With transition-state theory on rev-vdW-DF2//r²SCAN+rVV10 (no better than guessing on published processes), we obtain for the initial uptake of Mo(CO)6 after the inhibitor 1,3-dimethylimidazol-2-ylidene (100 Pa; a layer with a one-molecule gap in each cell wherever it stays) on bare Mo(110) against amorphous Si<sub>3</sub>N<sub>4</sub> having 4.3 NH<sub>2</sub> and 4.3 NH sites per nm² (precursor at 10 Pa) (remark: this method missed its lab check on sticking probabilities; first steps on ideal surfaces, not a film's selectivity; one patch of a glass that a learned potential made; the slab has a lower form; this approach missed its lab check on selectivity; uptake on Mo(110) is rough) a decadic logarithm of the uptake rate ratio r(Mo(110))/r(Si<sub>3</sub>N<sub>4</sub>) at 150 °C of 13.2, a decadic logarithm of the uptake rate ratio r(Mo(110))/r(Si<sub>3</sub>N<sub>4</sub>) at 250 °C of 11.5 and a decadic logarithm of the uptake rate ratio r(Mo(110))/r(Si<sub>3</sub>N<sub>4</sub>) at 350 °C of 10.3.